Calculated properties

LiBi₂ (space group Cmcm); DFT-PBEsol; density 8.786 g/cm³; mean distance to the nearest neighbour 3.225 Å; lattice constant a 4.557 Å; lattice constant b 15.29 Å; lattice constant c 4.610 Å; mean distance from the Li site to its 12 nearest neighbours 3.354 Å
Cu₂CdWO₄ (space group I4mm), at 16 GPa; DFT-PBEsol; density 8.946 g/cm³; shortest distance from W to its first shell of neighbours 1.862 Å; longest distance from W to its first shell of neighbours 1.862 Å; change in volume -28.86 %
TaSbS₅ (space group Cmcm); DFT-PBE; density 3.100 g/cm³; mean distance to the nearest neighbour 2.375 Å; lattice constant a 9.023 Å; lattice constant b 11.51 Å; lattice constant c 9.555 Å; mean distance from the S site to its 2 nearest neighbours 2.462 Å
Hf2GeSiO8 (space group Cmm2); DFT-PBEsol; density 7.753 g/cm³; mean distance to the nearest neighbour 1.872 Å; lattice constant a 6.422 Å; lattice constant b 6.466 Å; lattice constant c 6.042 Å; mean distance from the Hf site to its 6 nearest neighbours 2.062 Å
ScNiZn (space group Cmcm); DFT-PBEsol; density 6.258 g/cm³; mean distance to the nearest neighbour 2.540 Å; lattice constant a 4.019 Å; lattice constant b 8.826 Å; lattice constant c 5.058 Å; mean distance from the Ni site to its 11 nearest neighbours 2.678 Å
SnSeTe (space group P3̄m1); PBE+D3(BJ); density 6.365 g/cm³; mean distance to the nearest neighbour 2.872 Å; lattice constant a 3.946 Å; lattice constant c 12.59 Å; mean distance from the Sn site to its 6 nearest neighbours 3.005 Å
Au₃Ag₂ (space group P4/mmm); DFT-PBEsol; density 15.84 g/cm³; mean distance to the nearest neighbour 2.807 Å; lattice constant a 3.348 Å; lattice constant c 15.09 Å; mean distance from the Au site to its first shell of neighbours 2.984 Å
LaFeTi2O6 (space group I-42m); DFT-PBEsol; density 5.825 g/cm³; mean distance to the nearest neighbour 2.034 Å; lattice constant a 5.336 Å; lattice constant c 7.739 Å; mean distance from the Ti site to its 6 nearest neighbours 1.960 Å